HSE06+D3 predicts that C2HgN2Te2 (P21/c) has a volumetric mass density of 4.446 g/cc, a mean nearest-neighbour distance of 1.634 Å, an a-axis lattice constant of 6.023 Å, a b-axis lattice constant of 4.587 Å, a cell length c of 13.80 Å and a conventional-cell β of 95.74 degrees.

r2SCAN gives ordered Sc0.6In0.4N (No. 12) an E_form of -1.25 eV atom⁻¹.

HSE06 predicts that Ti3FeAl4 (P4/mmm) has a mean atomic volume of 14.8 Å³ per atom.

Stillinger-Weber (force field) predicts that ordered HgS0.4Se0.4Te0.2 (No. 119) has a lowest zone-centre optic mode frequency (negative when imaginary) of 35.29 cm^-1.

r2SCAN+D3(BJ)+SOC gives Sc3RuPt2 (No. 123) a mean atomic volume of 16.8 Å³ per atom.

PBEsol gives Zr4LiZn3 (P4/mmm) a single-crystal elastic constant C33 of 107.4 GPa, a single-crystal elastic constant C44 of 56.12 GPa, a Poisson's ratio (Voigt–Reuss–Hill average) of 0.342, a longitudinal acoustic velocity (polycrystalline average) of 4.590 km/s, a shear sound speed (polycrystalline) of 2.252 km/s and a θD from elastic constants of 287.8 K.

TM gives KIrTe2 (P-3m1) a mean atomic volume of 27.5 Å³ per atom.

PBEsol predicts that SrTiF6 (No. 166) (-0.75% biaxial strain in the (0001) plane) has a lowest zone-centre optic mode frequency (negative when imaginary) of -39.76 cm^-1, an average high-frequency dielectric constant of 2.691, a n_avg (long-wavelength limit, mean over directions) of 1.641 and a linear birefringence (e-ray index minus o-ray index) of 0.042.